Simulation summary

Q: What does r2SCAN+rVV10 give for MgAl2Se4 on MoTe2?
A: The binding energy is 13.98 meV/Å², the spacing is 3.802 Å and the interface dipole is -0.064 eV.

Q: What does r2SCAN+rVV10 give for monolayer GeS stacked on monolayer MgPSe3?
A: The binding energy is 14.51 meV/Å², the spacing is 3.477 Å and the interface dipole is 0.087 eV.

Q: What does r2SCAN+rVV10 give for monolayer PtSeS stacked on monolayer In2Se3-tet?
A: The binding energy is 13.09 meV/Å², the spacing is 3.388 Å and the interface dipole is 0.12 eV.

Task: estimate the r2SCAN+rVV10 result for monolayer GaSe stacked on monolayer WTe2.
Answer: binding energy 14.41 meV/Å², spacing 3.771 Å and interface dipole 0.003 eV

Q: What does r2SCAN+rVV10 give for monolayer WTeS stacked on monolayer MoSSe?
A: The binding energy is 17.75 meV/Å², the spacing is 3.444 Å and the interface dipole is 0.048 eV.

Q: What does r2SCAN+rVV10 give for monolayer WTeSe stacked on monolayer Mo0.25W0.75Se2?
A: The binding energy is 17.49 meV/Å², the spacing is 3.536 Å and the interface dipole is 0.015 eV.

Q: What does r2SCAN+rVV10 give for monolayer Mo0.25W0.75Te2 stacked on monolayer WTeS?
A: The binding energy is 17.83 meV/Å², the spacing is 3.607 Å and the interface dipole is -0.135 eV.

Task: estimate the r2SCAN+rVV10 result for monolayer SnS stacked on monolayer HfSeS.
Answer: binding energy 16.69 meV/Å², spacing 3.276 Å and interface dipole -0.23 eV

Task: estimate the r2SCAN+rVV10 result for BiBrTe on SnS2.
Answer: binding energy 11.81 meV/Å², spacing 3.604 Å and interface dipole -0.055 eV

Task: estimate the r2SCAN+rVV10 result for monolayer Mo0.5W0.5Se2 stacked on monolayer SnS2.
Answer: binding energy 14.82 meV/Å², spacing 3.456 Å and interface dipole -0.025 eV

Task: estimate the r2SCAN+rVV10 result for monolayer MoSe2 stacked on monolayer GeH.
Answer: binding energy 9.90 meV/Å², spacing 2.711 Å and interface dipole 0.012 eV

Q: What does r2SCAN+rVV10 give for monolayer WTe2 stacked on monolayer PtSSe?
A: The binding energy is 15.94 meV/Å², the spacing is 3.694 Å and the interface dipole is -0.119 eV.